[PBEsol on HSE06 geometries] monoclinic zirconium(IV) oxide [P21/c, No. 14], complex formed by a Ta-for-Zr substitution and a Ca-for-Zr substitution (TaZr–CaZr), charge -2, spin 1/2, about C1 symmetry, nucleus: O with 1 Ta at 2.03 Å and 2 Zr at 2.08 to 2.14 Å, 2.03 Å from the atom with the most spin: Fermi contact hyperfine coupling a_iso of ¹⁷O = 3.21 MHz, ¹⁷O dipolar hyperfine coupling T (A∥ = a_iso + 2T) = -2.06 MHz, oxygen-17 quadrupole coupling constant (QCC) = -1.55 MHz, Voronoi spin population of the atom = 0.031 electrons
[harmonic transition-state theory on rev-vdW-DF2] dissociation of adsorbed Al(C2H5)3 into adsorbed Al(C2H5)2 and C2H5 on the Al/Rh-terminated RhAl(110) surface bearing 3.0 PF3 per nm², cell cross-section 1.01 nm^2 (remark: this method missed its lab check on clean surfaces' barriers; the layer rearranges into a higher form than its reference, and a lower one may exist; may be too fast, as any rise to the separated fragments isn't counted): log10 of the reactive sticking coefficient at 300 °C, neglecting site blocking by the layer = -1.1
[RPBE//rev-vdW-DF2] reaction Ru(C6H6)(tmm)* → Ru(cyclo[CCHCHCHCHCH])(tmm)* + H* on Ru(0001) precovered with 3.1 tmm per nm², 1.59 nm² cell, tmm: trimethylenemethane (remark: the barrier may be too high, as the path starts above the reactants' lowest state; the reactant is unbound in this method, so this means little): intrinsic activation energy of the surface step, from the adsorbed reactant = 3.53 eV
[rev-vdW-DF2] α-cristobalite SiO2(101) surface with 4.9 single silanol groups per nm², band of the bend of OH bonded to B and Hf (the higher in wavenumber of 2 such; one mode per cell) at the reacting site after the step B-O-H* + HfCl4 → B-O-HfCl3* + HCl (earlier: BCl3 binds at O-H and loses Cl as HCl, then H2O replaces the grafted group's Cl with OH, releasing HCl (twice)), supercell cross-section 1.6 nm² (remark: not checked against measurements; the product may have lower forms): infrared intensity I_⊥ (per cell, field perpendicular to the surface plane) = 8.2 km/mol
[r²SCAN] wurtzite GaN [P63mc], vacancy of Ga next to interstitial F, net spin 0 μB at charge -2 and 1 μB at charge -3 (remark: a lower electronic state was found; one charge is never the lowest (negative U); one vibration describes it poorly; such barriers missed their lab check, and real ones can be far lower): ΔE_b for electron capture, q = -2 (classical, from potential energy curves along the configuration coordinate) = 0.76 eV
[DD-r2SCAN] monoclinic HfO2 [P21/c], La on Hf's site next to interstitial F, in its lowest form at each charge (remark: not checked against measurements): relaxation volume ΔV_rel of the -2 charge state, Fermi energy at the valence band edge = 19.3 Å^3, relaxation volume for q = -2, E_F at the CBM = 16.8 Å^3, strain derivative of the defect formation energy, dE_f/dε, for biaxial tension in the (001) plane, q = -2, E_F at the VBM = -255 meV/%, formation energy strain slope, uniaxial tension ∥ [100], q = -2, E_F − E_VBM = 0 = -149 meV/%
[HSE06] amorphous SiO2 on amorphous InGaZnO4 (model 2), O atom (bonded to 1 Si at 1.60 Å and 1 In at 2.08 Å with an angle of 135°; 2.4 Å from the defect's centre; 0.7 Å into the amorphous SiO2 from the interface) at interstitial H (charge +1; 0.6 Å into the amorphous InGaZnO4 from the interface) in a stack (remark: one small model of the interface; atoms move off their sites): ground-state IAO charge of O = -0.91 e
[r2SCAN on HSE06 geometries] HfSiO4 [I41/amd], F on O's site next to N on O's site, charge -1, spin 1/2, about Cs symmetry, nucleus: Si with 4 O at 1.64 to 1.68 Å and 1 Si at 2.64 Å, 2.64 Å from the atom with the most spin (remark: this charge is never the stable one; the isotropic part lacks core polarization): A_iso(²⁹Si) = -40.4 MHz, b(²⁹Si) (A∥ = a + 2b) = -11.6 MHz
[r2SCAN+rVV10] bare β-Si3N4(0001), band of the C-C stretch of CH3 bonded to C (mixed with the N-C stretch of CH3 bonded to N; the 2nd highest in wavenumber of 3 such; 2 modes per cell) at the reacting site after the step Hf(NEtMe)4 → Hf(NEtMe)3* + NEtMe*, 1.5 nm² cell (remark: such values missed their lab check in r2SCAN+rVV10; the product may have lower forms): ω_harm (intensity-weighted mean) = 1001 cm-1, harmonic frequency ω of the deuterated analog (D for H) = 828 cm-1
[r²SCAN] amorphous In-Ga-Zn oxide (In:Ga:Zn = 1:2:1), Ga atom (bonded to 4 O; 3.82 Å from the defect) at an O vacancy (charge +2; the missing O was bonded to 2 In and 1 Ga; nearest metals Ga at 2.4 Å, In at 2.4 Å, In at 2.4 Å, Zn at 3.0 Å and In at 3.6 Å) (remark: not checked against measurements; a learned potential made the glass; without the cell's charged background, about 0.2 eV higher per unit of positive charge; with the core hole its sign may differ): initial-state gallium 1s core-electron binding energy minus its mean value in the film without defects = 0.25 eV, initial-state gallium 1s core-electron binding energy minus that of the same atom without the defect = 0.19 eV
[optB88-vdW on rev-vdW-DF2 geometries] (111) face of bare silver, ordered monolayer of the carboxylic acid C7HF5O2 (R-COOH → RCOO* + ½ H2, R = pentafluorophenyl) (remark: not checked against measurements; a small difference, which magnifies errors): differential reaction energy per molecule from 2.78 to 3.47 molecules/nm² (negative = favorable) = -1.5 eV, differential reaction energy per molecule from 3.47 to 3.97 molecules/nm² (negative = favorable) = -1.4 eV
[HSE06] Si2N2O (disilicon dinitride oxide) [Cmc21, No. 36], complex formed by a F-for-O substitution and a F-for-O substitution (FO–FO), charge -1, spin 1/2, about Cs symmetry, nucleus: F with 2 Si at 1.89 to 1.92 Å, part of the defect, 1.89 Å from the atom with the most spin (remark: this charge is never the stable one): Voronoi spin population of the atom = 0.091 electrons, atomic s spin population ρ_s (PAW sphere) = 0.004 electrons, atomic p spin population ρ_p (PAW sphere) = 0.065 electrons
[RPBE on r2SCAN geometries] MoN [Pnma], Bi migration by the vacancy mechanism, on Mo's site, paired with a vacancy of Mo, axes b < c < a, rich limits set by the pure elements or spontaneous vacancies, ignoring other compounds (remark: the same calculation in r2SCAN missed its lab check; the perfect host can distort, which makes this less sure; a structure wasn't relaxed in its final electronic state; diffusion in real samples may be far faster): activation energy of diffusion with equilibrium vacancies, Mo-rich = 2.35 eV, activation energy of diffusion with equilibrium vacancies, N-rich = 1.91 eV
[PBEsol (partly with r2SCAN force constants) + T-matrix and Boltzmann transport] c-BP, Cu at the B position, charge -2, no free-carrier scattering, 1e20 defects/cm³ (remark: the same calculation in r2SCAN missed its lab check on dopants that give free carriers; from a small supercell, whose images affect the defect strongly): phonon thermal conductivity at 300 K with the defect's mass mismatch but unchanged force constants = 189 W m⁻¹ K⁻¹, phonon thermal conductivity at 300 K with defect-induced force-constant changes but no mass difference = 253 W m⁻¹ K⁻¹
[r2SCAN+rVV10//rev-vdW-DF2] H2O* on CH2CHCH2-precovered Ir(111), 2.9 CH2CHCH2 nm⁻², cell cross-section 1.03 nm^2 (remark: the same calculation in rev-vdW-DF2 missed its lab check on clean surfaces; it binds differently on the clean surface): change in adsorption energy relative to the clean surface (positive = weaker binding) = 0.23 eV
[HSE06 on r2SCAN+rVV10 geometries] a proton bound to O at the 180° domain wall on (110) in polar orthorhombic (Pca21) Hf0.5Zr0.5O2, with the tetragonal pattern reversed and the polar layers in register, cations ordered in planes that alternate along c, charge +1, defect at (0.25, 0.75, 0.25) of the non-polar parent's cell, 3-fold O site, one defect per 74 Å² of wall (remark: not checked against measurements; uncorrected for its images' field, which can attract the wall): defect–domain-wall binding energy (positive = attractive) = 0.156 eV, absolute value of the defect energy difference between the two domains = 0.001 eV